At the r2SCAN level, NaRa₄CuO₄(CO₃)₂ (I4̄2m, no. 121) shows a Cu 3d electron count per atom (filled states) of 9.0, a normalized first moment of the occupied Cu 3d projected density of states about the VBM of -2.99 eV, a C 2p electron count per atom (filled states) of 1.4, a normalized first moment of the occupied C 2p projected density of states about the VBM of -6.65 eV, an O 2p electron count per atom (filled states) of 5.0 and a normalized first moment of the occupied O 2p projected density of states about the VBM of -2.87 eV.